| Compound | Symmetry | Case | Theory | Atomic volume [Å³/atom] |
|---|---|---|---|---|
| TiPd7 | Fm-3m | -1.5% biaxial strain parallel to (001) | PET-OMat-S (machine-learned potential) | 15.1 |
| Ga5P4Bi | R3m | - | HSE06 hybrid DFT | 22.4 |
| Lu2Sc2S4Br3Cl | Fmm2 | - | r2SCAN+D3(BJ) | 26.0 |
| Ta2NiAl3 | P63/mmc | at 10 GPa | r2SCAN+rVV10 | 13.8 |